First-principles data

HSE06 on r2SCAN geometries gives an O atom (bonded to 3 In; 3.82 Å from the defect) at an O vacancy holding two H (charge 0; as two H on metals; the missing O was bonded to 2 In, 1 Ga and 1 Zn; nearest metals Ga at 1.8 Å, In at 2.2 Å, In at 2.3 Å, Zn at 2.3 Å and In at 3.6 Å) in a-InGaZnO4 (cooling rate 270 K/ps) (remark: such values missed their lab check; a learned potential made the glass; the sign means little, as η is near 1) a ¹⁷O quadrupolar coupling constant C_Q of -4.21 MHz.
r2SCAN predicts that an O atom (bonded to 1 Ga and 3 Zn; 3.90 Å from the defect) at an O vacancy (charge +2; the missing O was bonded to 1 In and 2 Ga; nearest metals In at 1.8 Å, Ga at 2.1 Å, Ga at 2.9 Å, Zn at 3.2 Å and Ga at 3.3 Å) in amorphous InGaZnO_x (In/Ga/Zn molar ratio 1/2/1) (remark: such values missed their lab check; a learned potential made the glass) has a ¹⁷O quadrupolar coupling constant C_Q of -4.01 MHz and an electric-field-gradient (EFG) asymmetry η of 0.46.
LAK on r2SCAN geometries gives an O atom (bonded to 1 In and 3 Ga; 2.61 Å from the defect) at an O vacancy holding one H (charge -1; as H on metal; the missing O was bonded to 1 In and 2 Ga; nearest metals Ga at 1.8 Å, Ga at 1.8 Å, In at 2.1 Å, Ga at 3.6 Å and Ga at 3.6 Å) in amorphous In-Ga-Zn oxide (In:Ga:Zn = 2:3:1) (remark: such values missed their lab check; a learned potential made the glass; it may ionize in a larger cell; metals trap two of the electrons, and in HSE06 such forms are almost never as stable as charge +1) a ¹⁷O quadrupolar coupling constant C_Q of 1.68 MHz.
LAK on r2SCAN geometries predicts that an O atom (bonded to 3 In; 3.81 Å from the defect) at an O vacancy holding one H (charge +1; as H on metal; the missing O was bonded to 4 In; nearest metals In at 2.0 Å, In at 2.5 Å, In at 2.6 Å, In at 3.0 Å and In at 3.7 Å) in amorphous-phase In2O3 (remark: such values missed their lab check; a learned potential made the glass) has a ¹⁷O quadrupolar coupling constant C_Q of 4.70 MHz.
r2SCAN predicts that an O atom (bonded to 1 In, 1 Ga and 1 Zn; 3.26 Å from the defect) at an O vacancy (charge 0; the missing O was bonded to 1 In, 1 Ga and 2 Zn; nearest metals Zn at 1.5 Å, Ga at 1.7 Å, In at 1.9 Å, Zn at 2.6 Å and Zn at 3.6 Å) in amorphous InGaZnO_x (In/Ga/Zn molar ratio 2/1/2) (remark: such values missed their lab check; a learned potential made the glass) has a ¹⁷O quadrupolar coupling constant C_Q of 3.29 MHz and an electric-field-gradient (EFG) asymmetry η of 0.67.
LAK on r2SCAN geometries predicts that an O atom (bonded to 4 In; 3.26 Å from the defect) at an O vacancy (charge 0; the missing O was bonded to 2 In and 1 Ga; nearest metals Ga at 1.6 Å, In at 2.0 Å, In at 2.2 Å, Ga at 3.0 Å and In at 3.5 Å) in a-InGaO (In:Ga = 3:1) (remark: such values missed their lab check; a learned potential made the glass) has a ¹⁷O quadrupolar coupling constant C_Q of 2.20 MHz.
HSE06 on r2SCAN geometries gives an O atom (bonded to 2 Ga and 1 Zn; to 2 Ga and 2 Zn without the defect; 3.04 Å from the defect) at an O vacancy (charge +2; the missing O was bonded to 1 In, 2 Ga and 1 Zn; nearest metals Zn at 2.3 Å, In at 2.6 Å, Ga at 2.8 Å, Ga at 2.9 Å and Ga at 3.1 Å) in amorphous InGaZnO_x (In/Ga/Zn molar ratio 1/3/6) (remark: such values missed their lab check; a learned potential made the glass; the sign means little, as η is near 1) a ¹⁷O quadrupolar coupling constant C_Q of 4.58 MHz.
r2SCAN predicts that an O atom (bonded to 2 Ga and 1 Zn; 3.92 Å from the defect) at an O vacancy (charge 0; the missing O was bonded to 3 Ga; nearest metals Ga at 1.4 Å, Ga at 1.6 Å, Ga at 2.3 Å, Ga at 3.4 Å and Zn at 3.4 Å) in a-GaZnO (Ga:Zn = 2:1) (remark: such values missed their lab check; a learned potential made the glass) has a ¹⁷O quadrupolar coupling constant C_Q of 6.15 MHz and an electric-field-gradient (EFG) asymmetry η of 0.20.
LAK on r2SCAN geometries gives an O atom (bonded to 2 In and 1 Ga at 1.93 to 2.18 Å) in a-InGaO (In:Ga = 1:1) (defect-free, melt-quenched sample 1) (remark: such values missed their lab check; a learned potential made the glass) a ¹⁷O quadrupolar coupling constant C_Q of 3.96 MHz.
r2SCAN gives an O atom (bonded to 1 Ga and 3 Zn; 3.14 Å from the defect) at interstitial H (charge -1; as H on metal; nearest metals Zn at 1.6 Å, Zn at 1.7 Å, Zn at 2.2 Å, Zn at 2.8 Å and Zn at 3.2 Å) in a-GaZnO (Ga:Zn = 1:5) (remark: such values missed their lab check; a learned potential made the glass; usually not the lowest form at this charge; includes a lasting rearrangement of the glass) a ¹⁷O quadrupolar coupling constant C_Q of 2.83 MHz and an electric-field-gradient (EFG) asymmetry η of 0.09.
r2SCAN gives an O atom (bonded to 3 Ga; to 1 In and 3 Ga without the defect; 3.28 Å from the defect) at an O vacancy holding one H (charge -1; as H on metal; the missing O was bonded to 3 Ga; nearest metals Ga at 1.5 Å, Ga at 1.6 Å, Ga at 2.1 Å, Ga at 2.7 Å and Ga at 3.4 Å) in amorphous InGaZnO_x (In/Ga/Zn molar ratio 1/4/1) (remark: such values missed their lab check; a learned potential made the glass; metals trap two of the electrons, and in HSE06 such forms are almost never as stable as charge +1) a ¹⁷O quadrupolar coupling constant C_Q of 3.28 MHz and an electric-field-gradient (EFG) asymmetry η of 0.47.
r2SCAN predicts that an O atom (bonded to 1 In, 1 Ga and 2 Zn; 2.93 Å from the defect) at an O vacancy holding one H (charge +1; as H on metal; the missing O was bonded to 1 In, 1 Ga and 1 Zn; nearest metals Zn at 1.7 Å, Ga at 2.0 Å, In at 2.6 Å, Ga at 3.1 Å and Ga at 3.2 Å) in amorphous InGaZnO_x (In/Ga/Zn molar ratio 1/3/2) (remark: such values missed their lab check; a learned potential made the glass) has a ¹⁷O quadrupolar coupling constant C_Q of -2.40 MHz and an electric-field-gradient (EFG) asymmetry η of 0.75.
r2SCAN predicts that an O atom (bonded to 1 In and 3 Zn at 1.91 to 2.09 Å) in a-InZnO (In:Zn = 1:2) (defect-free, melt-quenched sample 2) (remark: such values missed their lab check; a learned potential made the glass) has a ¹⁷O quadrupolar coupling constant C_Q of 2.38 MHz and an electric-field-gradient (EFG) asymmetry η of 0.24.
HSE06 on r2SCAN geometries predicts that an O atom (bonded to 3 Ga at 1.83 to 1.94 Å) in amorphous Ga2O3 (defect-free, quenched sample 3) (remark: such values missed their lab check; a learned potential made the glass) has a ¹⁷O quadrupolar coupling constant C_Q of 6.48 MHz.
r2SCAN gives an O atom (neighbours Ga at 1.92 Å (which has 4 O), Ga at 1.97 Å (5 O), In at 2.20 Å (6 O), In at 2.26 Å (5 O); 2.93 Å from the defect) at interstitial H (charge -1; as H on metal; nearest metals In at 1.9 Å, In at 1.9 Å, Ga at 2.7 Å, Zn at 3.0 Å and Zn at 3.0 Å) in amorphous In-Ga-Zn oxide (In:Ga:Zn = 3:1:1) (remark: such values missed their lab check; a learned potential made the glass; usually not the lowest form at this charge; includes a lasting rearrangement of the glass) a ¹⁷O quadrupolar coupling constant C_Q of -1.99 MHz and an electric-field-gradient (EFG) asymmetry η of 0.54.
LAK on r2SCAN geometries predicts that an O atom (bonded to 1 In and 2 Ga; 3.50 Å from the defect) at interstitial H (charge +1; as a hydroxyl; nearest metals Ga at 2.3 Å, Zn at 2.6 Å, Ga at 2.9 Å, In at 3.1 Å and Ga at 3.2 Å) in amorphous InGaZnO_x (In/Ga/Zn molar ratio 2/2/1) (remark: such values missed their lab check; a learned potential made the glass; includes a lasting rearrangement of the glass) has a ¹⁷O quadrupolar coupling constant C_Q of 5.35 MHz.